## Fe6O7F5 (No. 1)
r2SCAN+U results
magnetisation μ0M: 0.060 T

## Ni3Pt2Cu3 (No. 47)
r2SCAN results
magnetisation μ0M: 0.31 T
spin polarization at the Fermi level: -46 %

## Ce2Co12P7 (No. 174)
r2SCAN results
magnetisation μ0M: 0.33 T
spin polarization at the Fermi level: 52 %

## Y2Co12Si7 (No. 174)
r2SCAN results
magnetisation μ0M: 0.17 T
spin polarization at the Fermi level: 31 %